Crystal	Case	Theory	Result
monoclinic (P21/c) HfO2 with Lu on 6.25% of the cation sites and Nb on 6.25% of the cation sites	stress-free, one quasi-random Hf28Lu2Nb2O64 cell	r²SCAN+rVV10	average effective coordination number of Lu 6.7; average bond distance of Lu to its bonded neighbors 2.214 angstrom; average effective coordination number of Hf 6.7; average bond distance of Hf to its bonded neighbors 2.126 angstrom; average effective coordination number of Nb 6.5; average bond distance of Nb to its bonded neighbors 2.043 angstrom
(Lu,Ta)-codoped HfO₂ in the non-polar Pbcn phase, with Lu on 6.25% and Ta on 6.25% of cation sites	σ = 0, single SQS configuration, Hf₂₈Lu₂Ta₂O₆₄	r²SCAN+rVV10	average effective coordination number of Lu 5.9; average bond distance of Lu to its bonded neighbors 2.183 angstrom; average effective coordination number of Hf 5.8; average bond distance of Hf to its bonded neighbors 2.080 angstrom; average effective coordination number of Ta 5.7; average bond distance of Ta to its bonded neighbors 1.987 angstrom